First-principles data

We ran r2SCAN on monoclinic CsSi<sub>2</sub>BO<sub>6</sub> (Cc) and found that its formation energy is -2.78 eV/atom.
We ran r2SCAN+rVV10 on Ba2SbCl (Pnma) and found that its formation energy is -1.98 eV/atom.
When cubic BeB<sub>2</sub> (F-43m) is calculated with r2SCAN+rVV10, the formation energy is -0.01 eV/atom. In the lab, BeB2 (phase not stated) shows a formation enthalpy of -15.5 kcal/mol (298 K).
We ran r2SCAN on monoclinic NaCuFe<sub>2</sub>S<sub>4</sub> (Cm) and found that its formation energy is -0.69 eV/atom.
We ran r2SCAN on LiMgPdSn-type MnFeCoGe and found that its formation energy is -0.08 eV/atom.
When MgNiFe2Te4 (I-42m) is calculated with r2SCAN, the formation energy is -0.21 eV/atom.
We ran r2SCAN+rVV10 on NiC4Bi2 (P21/m) and found that its formation energy is 0.07 eV/atom.
We ran r2SCAN on Mn4BeAl3 (P4/mmm) and found that its formation energy is -0.23 eV/atom.
We ran HSEsol on trigonal SnGe<sub>2</sub>Cl<sub>4</sub> (P-3m1) and found that its formation energy is -0.75 eV/atom.
When tetragonal Hf<sub>5</sub>Ni<sub>8</sub>Ir<sub>2</sub>Pt<sub>5</sub> (P4/mmm) is calculated with r2SCAN, the formation energy is -0.77 eV/atom.
We ran r2SCAN on Ce2Mn9Al8 (R-3m) and found that its formation energy is -0.29 eV/atom.
When cubic K<sub>2</sub>CdRuCl<sub>6</sub> (Fm-3m) is calculated with r2SCAN+rVV10, the formation energy is -1.47 eV/atom.
When tetragonal NaGa<sub>4</sub> (I4/mmm) is calculated with r2SCAN, the formation energy is -0.18 eV/atom.
We ran r2SCAN on hexagonal Li<sub>2</sub>CrNbO<sub>4</sub> (P6<sub>3</sub>/mmc) and found that its formation energy is -2.52 eV/atom.
We ran r2SCAN on orthorhombic Sc<sub>2</sub>Ni<sub>2</sub>CuSi<sub>5</sub> (Ibam) and found that its formation energy is -0.61 eV/atom.
We ran HSE06 on trigonal Ra<sub>2</sub>BiTaO<sub>6</sub> (P3m1) and found that its formation energy is -2.33 eV/atom.
We ran r2SCAN+rVV10 on rhombohedral Na<sub>3</sub>GaF<sub>6</sub> (R-3) and found that its formation energy is -3.04 eV/atom.
We ran r2SCAN+rVV10 on ThTiF8 (Pm) and found that its formation energy is -4.00 eV/atom.
We ran r2SCAN on PdPtF8 (C2) and found that its formation energy is -1.41 eV/atom.
When tetragonal SrLaAgH<sub>6</sub> (I4mm) is calculated with r2SCANh, the formation energy is -0.47 eV/atom.
When orthorhombic Sr<sub>4</sub>CaPtIn<sub>2</sub> (Fmmm) is calculated with r2SCAN, the formation energy is -0.57 eV/atom.
When monoclinic KAlS<sub>2</sub> (C2/c) is calculated with HSEsol, the formation energy is -1.46 eV/atom.
When rhombohedral Mo<sub>3</sub>SeS<sub>3</sub> (R-3) is calculated with r2SCAN, the formation energy is -0.75 eV/atom.
We ran r2SCAN on orthorhombic OsBe<sub>3</sub>B<sub>2</sub> (Imm2) and found that its formation energy is -0.21 eV/atom.
We ran r2SCAN on tetragonal SrTeI (P4/nmm) and found that its formation energy is -1.60 eV/atom.
We ran r2SCAN+U on CsFeO3 (P-1) and found that its formation energy is -1.41 eV/atom.
We ran r2SCAN on LuMgTl (P-62m) and found that its formation energy is -0.34 eV/atom.
When hexagonal NaRaBi (P-62m) is calculated with r2SCAN+rVV10, the formation energy is -0.89 eV/atom.
We ran PBE on tetragonal KTaH<sub>6</sub> (P-4m2) (spin-unpolarized) and found that its formation energy is 0.05 eV/atom.
We ran r2SCAN+rVV10 on orthorhombic K<sub>2</sub>NiPt<sub>2</sub>S<sub>4</sub> (Fmmm) and found that its formation energy is -0.83 eV/atom.
When monoclinic CsInBiSb (C2/m) is calculated with r2SCAN+rVV10, the formation energy is -0.41 eV/atom.
We ran r2SCAN on orthorhombic NiPt<sub>3</sub>O<sub>6</sub> (Cmmm) and found that its formation energy is -0.73 eV/atom.